Simulation summary

| Formula | Symmetry | System | Method | Remark | Result |
|---|---|---|---|---|---|
| A-type La₂O₃ | - | vacancy-hafnium pair (VLa–HfLa), lowest-energy structure taken separately for each charge | DD-r2SCAN | the supercell may bias an open shell's anisotropy; not checked against measurements | gradient of formation energy against tensile biaxial strain, (001) plane, charge -3, p-type limit (EF at VBM) -139 meV/%; dE_f/dε for uniaxial stress ∥ [100] (ε > 0 in tension, q = -3, EF = E_VBM, min. over orientations) -49 meV/%; maximum strain derivative of the defect formation energy over orientations, uniaxial tension along [100], charge state -3, Fermi level at the VBM -10 meV/% |
| interstitial O near the interface of Si4O5N2 on Si(001) | - | 5.4 Å into the Si from interface 1, bonded to 2 Si at charge 0 | DFT-HSE06 | one site in one model | net magnetic moment (spin only) in charge state 0 0.00 μB; nearest-neighbour distance of the O atom (O–Si), q = 0 1.620 Å; IAO partial charge on O (charge state 0) -0.91 e |
| the reaction CpH* → (Cp)* + H* on Ni-terminated δ-Ni2Si(100) (axes b < a < c) precovered with 15.3 Si per nm² | - | 1.05 nm² cell | r2SCAN+rVV10//rev-vdW-DF2 | the same calculation in rev-vdW-DF2 missed its lab check on clean surfaces' barriers; the surface itself rearranges | reverse barrier height, Eb,rev, from products at infinite separation on the surface 0.93 eV |
| rhombohedral GaInO₄Zn | R3m | zirconium-for-zinc substitution (ZrZn), ordered cell, defect charge +2 | PBEsol (partly with r2SCAN force constants) + T-matrix | not checked against measurements; the defect's scattering is probably a little low; a charged defect's resonance can depend on the cell's size; the real, disordered material conducts heat much less well | lowest-lying phonon scattering resonance frequency, phase-shift derived, sharp or broad 2.5 THz |
| short-circuited WN/wz-Zn₀.₆₇Mg₀.₃₃O/WN heterostructure (W-terminated electrodes, all layers (0001)-oriented) | - | 8 cation planes thick, ordered alloy with zigzag chains of the rarer cation, NiAs-type WN strained to fit the film, single domain, at the interface that the polarization points toward | r2SCAN+rVV10 | not checked against measurements; an interface reacted; the film reconstructed here | areal density of Mg(film)–W(electrode) contacts 11.0 per nm²; shortest distance from a film magnesium atom to an electrode tungsten atom 3.01 Å; avg. contact length, film Mg to electrode W 3.07 Å |
| interstitial H in non-crystalline In-W oxide of metal ratio In:W = 14:1 | - | q = -1, H–In = 1.73 Å, nearest O at 2.48 Å from H | DFT-r2SCAN | a learned potential made the glass; this method's wavenumbers just missed their lab check | maximum harmonic vibrational wavenumber of H 1705 cm⁻¹; QTAIM charge of H -0.32 e |
| β-N₄Si₃ | - | phosphorus in an interstitial position (Pᵢ), charge state +2, 1 unpaired electron, free-carrier scattering neglected, defect concentration 1×10²⁰ cm⁻³, directionally averaged | r2SCAN + T-matrix and Boltzmann transport | this method missed its lab check on dopants that give free carriers; the defect's scattering is probably a little low; leaves out scattering by the defect's spin or reorientation; this method makes the pure crystal's conductivity far too high | added lattice thermal resistivity Δ(1/κL) at 300 K 4.9 m K/kW |
| diamond cubic Si | - | selenium-sulfur pair (SeSi–SSi), charge +1, spin 1/2, about C3v symmetry, nucleus: Si with 3 Si at 2.33 to 2.35 Å and 1 Se at 2.41 Å, 4.77 Å from the atom with the most spin, mean of 3 alike | PBEsol on HSE06 geometries | probably depends on the cell's size; sensitive to the k-mesh | spin density integrated over the atom's Voronoi cell 0.040 electrons |
| amorphous 1:3:6 indium-gallium-zinc oxide | - | O atom (bonded to 2 In and 1 Ga at 1.84 to 2.16 Å), sample 5, generated by quenching, no defect introduced | r2SCAN with semicore states | such values missed their lab check; a learned potential made the glass | electric quadrupole coupling constant C_Q of the O-17 nucleus 2.91 MHz |
| amorphous In-Ga-Zn oxide (In:Ga:Zn = 3:2:1) | - | O atom (neighbours Ga at 1.83 Å (which has 4 O), In at 2.07 Å (5 O), In at 2.17 Å (6 O)), defect-free, quenched sample 1, 1 eV broadening, energy scale calibrated to ZnO's measured peak | r2SCAN with half a core hole | such values missed their lab check; a learned potential made the glass | O K-edge XANES onset energy at σ = 0.25 Mb 531.78 eV; centroid energy of the O K-edge absorption spectrum between 528 and 548 eV 538.71 eV; photon energy of the 1st of 3 absorption maxima at the oxygen K edge 534.8 eV; energy of the 2nd of 3 peaks in the O K-edge XANES 537.6 eV; O K-edge absorption peak energy (3rd of 3 peaks) 541.9 eV |
| β-Ga2O3 | C2/m | Ca on Ga's site next to a vacancy of O, charge +3, spin 1, on the Ga site with 4 O at a mean 1.84 Å and the O site with 3 Ga at a mean 1.91 Å, about C1 symmetry, nucleus: Ca with 5 O at 2.09 to 2.50 Å, part of the defect, 2.37 Å from the atom with the most spin | r2SCAN on HSE06 geometries | - | ⁴³Ca quadrupolar coupling constant CQ 2.59 MHz; spin density integrated over the atom's Voronoi cell -0.009 electrons |
| NH₂-terminated α-cristobalite SiO₂(101) (4.9 NH₂/nm²) | - | band of the symmetric N-H stretch of weakly hydrogen-bonded NH2 bonded to Si (2 modes per cell) at the reacting site after the step N-H* + HfCl4 → N-HfCl3* + HCl, A_cell = 1.6 nm² | DFT-PBEsol | not checked against measurements; one of several forms of this termination; the product may have lower forms; rough, from few k-points | IR intensity per cell summed over both in-plane directions 480 km/mol |
| an O vacancy near the interface of amorphous Al2O3 on monolayer WSe2 | - | 2.5 Å into the amorphous Al2O3 from interface 2, at a site bonded to 3 Al | r2SCAN+rVV10 | one site in one model; not converged with the cell's size; a lower structure may be missing; the same calculation in HSE06 missed its lab check | effective correlation energy U_eff at charge state +1 -0.75 eV |
| gas-phase oxidative addition Ir(EtCp)(CO) + SiH4 → IrH(EtCp)(SiH3)(CO) | - | - | ωB97X-D3(BJ) | - | q(Ir) (Hirshfeld, reactant 1) 0.02 e; bond distance d(Si–H) (reactant 2, reacting bond) 1.48 Å; MBO of the reacting Si–H bond in reactant 2 0.96; charge on the silicon centre in the second reactant by Hirshfeld partitioning 0.29 e |
| aluminum at the coincidence-lattice interface between the (001) faces of W and TiN | - | 1 solute per 0.80 nm², 8:9 surface unit cell match, twist angle 45°, TiN strain -0.2% and -0.2% | DFT-PBEsol | the same calculation in r2SCAN missed its lab check; an idealized interface, with no sites tried inside the TiN | free-surface minus interface segregation energy per solute atom (Rice-Wang, negative = embrittling), with the solute on the W fracture surface -1.25 eV |
| monoclinic HfO₂ | - | cadmium-for-hafnium substitution (CdHf), charge -1, spin 1/2, about C1 symmetry, nucleus: O with 2 Hf at 1.98 to 2.04 Å and 1 Cd at 2.15 Å, 2.76 Å from the atom with the most spin | DD-PBE0 on HSE06 geometries | this charge is never the stable one | ¹⁷O A_iso -11.5 MHz; A_dip(¹⁷O) (A∥ = A_iso + 2A_dip) -7.15 MHz; ¹⁷O NQCC -1.61 MHz; spin density integrated over the atom's Voronoi cell 0.041 electrons |